DFT results

Q: What does GGA-PBEsol give for AcKSe2 in R-3m (-1% biaxial strain in the (0001) plane)?
A: The lowest optical phonon frequency at Γ (imaginary shown as negative) is 85.98 cm^-1, the average high-frequency dielectric constant is 5.123, the zero-frequency electronic refractive index (directional average) is 2.263 and the birefringence Δn (ne − no) is -0.287.

Task: estimate the SevenNet-0 (machine-learned potential) result for MgBa2Si in Amm2.
Answer: lowest optical phonon frequency at Γ (imaginary shown as negative) 47.72 cm^-1

Task: estimate the MACE-MPA-0 (machine-learned potential) result for Hf2BiNaO6 in R3.
Answer: lowest optical phonon frequency at Γ (imaginary shown as negative) 92.92 cm^-1

Q: What does r²SCAN give for In5P2AsSb2 in R3m?
A: The lowest optical phonon frequency at Γ (imaginary shown as negative) is 27.62 cm^-1.

Task: estimate the r²SCAN result for TaGe2 in P6222 (at 20 GPa).
Answer: lowest optical phonon frequency at Γ (imaginary shown as negative) 82.16 cm^-1

Q: What does B3LYP give for Y2CaF8 in C2/m?
A: The lowest optical phonon frequency at Γ (imaginary shown as negative) is 75.37 cm^-1.

Task: estimate the GGA-PBEsol result for Ti2ZrC in Cmmm.
Answer: lowest optical phonon frequency at Γ (imaginary shown as negative) 166.4 cm^-1, electron-phonon coupling constant λ 0.400 and electronic mean free path at room temperature 4.192 nm

Q: What does r²SCAN give for Y2Ba2AsP in Imma?
A: The lowest optical phonon frequency at Γ (imaginary shown as negative) is -39.36 cm^-1.

Q: What does PET-OMat-S (machine-learned potential) give for Hg4SiGe3Te4 in P3m1?
A: The lowest optical phonon frequency at Γ (imaginary shown as negative) is 36.60 cm^-1.

Q: What does r²SCAN give for Al6AgCuNi4 in C2/m?
A: The lowest optical phonon frequency at Γ (imaginary shown as negative) is 71.46 cm^-1.

Task: estimate the GGA-PBEsol result for Al2Ga3P3As2 in Imm2 (keeping the In3Al2P3As2 lattice).
Answer: lowest optical phonon frequency at Γ (imaginary shown as negative) 63.68 cm^-1

Task: estimate the HSE result for LaCuO in P4/nmm (on the lattice of LaAuO).
Answer: lowest optical phonon frequency at Γ (imaginary shown as negative) -40.34 cm^-1

Q: What does r²SCAN give for CoRh2Mo3 in P-6m2 (pressure: 2 GPa)?
A: The lowest optical phonon frequency at Γ (imaginary shown as negative) is 67.30 cm^-1.

Q: What does MACE-MPA-0 (machine-learned potential) give for In4Ni3Co in Im-3m?
A: The lowest optical phonon frequency at Γ (imaginary shown as negative) is 59.37 cm^-1.

Q: What does r²SCAN give for Ag2BaSiS4 in I222?
A: The lowest optical phonon frequency at Γ (imaginary shown as negative) is 33.05 cm^-1.

Q: What does r²SCAN give for WV2HfO10 in P4?
A: The lowest optical phonon frequency at Γ (imaginary shown as negative) is -32.86 cm^-1.

Q: What does PET-OMat-S (machine-learned potential) give for Ce3Tl3Se2STe3 in Cm?
A: The lowest optical phonon frequency at Γ (imaginary shown as negative) is 31.30 cm^-1.

Q: What does r²SCAN give for Zn3Mg3S2Te3Se in Cm (+2% strain along [010], no Poisson relaxation)?
A: The lowest optical phonon frequency at Γ (imaginary shown as negative) is 42.53 cm^-1, the average high-frequency dielectric constant is 5.600 and the zero-frequency electronic refractive index (directional average) is 2.366.

Task: estimate the GGA-PBEsol result for Al3CuRu2 in Cmmm (pressure: 5 GPa).
Answer: lowest optical phonon frequency at Γ (imaginary shown as negative) 139.6 cm^-1

Q: What does r²SCAN give for GeC in P42/mnm?
A: The lowest optical phonon frequency at Γ (imaginary shown as negative) is 81.38 cm^-1.

Q: What does r2SCAN+D4 give for Cs2SrF4 in I4/mmm?
A: The lowest optical phonon frequency at Γ (imaginary shown as negative) is 35.51 cm^-1, the average high-frequency dielectric constant is 2.166, the zero-frequency electronic refractive index (directional average) is 1.472 and the birefringence Δn (ne − no) is 0.014.

Task: estimate the SevenNet-l3i5 (machine-learned potential) result for HfCdN2 in R-3m (keeping the MgHfN2 lattice).
Answer: lowest optical phonon frequency at Γ (imaginary shown as negative) 98.99 cm^-1

Task: estimate the r²SCAN result for Rb3CsTe2 in P-4m2.
Answer: lowest optical phonon frequency at Γ (imaginary shown as negative) 42.26 cm^-1

Q: What does PET-OMAD-S (machine-learned potential) give for Al3InN2As2 in P3m1?
A: The lowest optical phonon frequency at Γ (imaginary shown as negative) is 52.22 cm^-1.

Task: estimate the r²SCAN result for AlNiRuNb in F-43m.
Answer: lowest optical phonon frequency at Γ (imaginary shown as negative) 138.2 cm^-1

Q: What does DFT-LDA give for GaAl2CuLa in I4mm?
A: The lowest optical phonon frequency at Γ (imaginary shown as negative) is 110.2 cm^-1.

Q: What does GGA-PBEsol give for Li2RbCs3P2 in Pm (+3% uniaxial deformation along [100])?
A: The lowest optical phonon frequency at Γ (imaginary shown as negative) is 38.30 cm^-1.

Q: What does DFT-LDA give for SnIrHf in F-43m?
A: The lowest optical phonon frequency at Γ (imaginary shown as negative) is 147.9 cm^-1.

Q: What does GGA-PBEsol give for ZnTe (+1.5% [001]/[110] shear strain)?
A: The lowest optical phonon frequency at Γ (imaginary shown as negative) is 184.4 cm^-1.

Task: estimate the r2SCAN+D3(BJ) result for SnCl3 in C2/m (pressure: 8 GPa) (remark: doubtful: the cells may differ in a second way, such as a distortion that only some of them made, so their differences needn't come from the stated change).
Answer: lowest optical phonon frequency at Γ (imaginary shown as negative) -34.14 cm^-1

Task: estimate the rVV10 result for AuPS2 in Pm (+1% (100) biaxial strain).
Answer: lowest optical phonon frequency at Γ (imaginary shown as negative) 86.98 cm^-1

Task: estimate the GGA-PBEsol result for GaCdInF6 in P312 (+2.4% (0001) biaxial strain).
Answer: lowest optical phonon frequency at Γ (imaginary shown as negative) 53.03 cm^-1, average high-frequency dielectric constant 2.857, zero-frequency electronic refractive index (directional average) 1.690 and birefringence Δn (ne − no) -0.013